Computed values

| crystal | space group | theory | mean atoms-in-molecules (AIM) basin volume for Rh [Å3] | mean atoms-in-molecules (AIM) basin volume for Se [Å3] |
|---|---|---|---|---|
| Rh3Se4 | P-1 | r2SCAN | 16.0 | 20.4 |